[r²SCAN shifted to the HSE06 gap] TlBF4 in Pnma: static refractive index n(0) = 1.56, optical dielectric constant = 2.44, real part of the complex refractive index at 589 nm = 1.58, optical anisotropy Δn in the long-wavelength limit = 0.003, birefringence value (Δn) at λ = 589 nm = 0.003, V-number = 49
[r²SCAN shifted to the HSE06 gap] NaAlOSe in Pmc21: refractive index n_a at 589 nm = 2.04, refractive index along the b axis at 589 nm = 1.90, refractive index for 589 nm light polarised parallel to the c-axis = 1.83
[r²SCAN] Ba6Bi2Al12O27 in R3: in-plane electron effective mass m*_ab = 3.7 m_e, effective electron mass in the c direction = 1.0 m_e
[r²SCAN+rVV10] C4H8N2O3 in P2_1/c: electron effective mass = 2.40 m_e